DFT results

We ran PET-MAD-S 1.6 (machine-learned potential) on YMoN3 in Ama2 and found that its frequency of the lowest Γ-point optical mode (negative values denote imaginary frequencies) is 81.42 cm-1, its average κL at room temperature is 5.482 W m⁻¹ K⁻¹ and its direction-averaged lattice contribution to the thermal conductivity at room temperature with every element isotopically pure is 5.511 W m⁻¹ K⁻¹.